| Crystal | Space group | Theory | Remark | Directional harmonic mean hole mass ⟨1/m_h*⟩⁻¹ [m_0] |
|---|---|---|---|---|
| MgZnIn₄O₈ | F4̄3m, no. 216 | mBJ | doubtful | 2.152 |
| matlockite-type BaFCl | P4/nmm | rSCAN | - | 1.618 |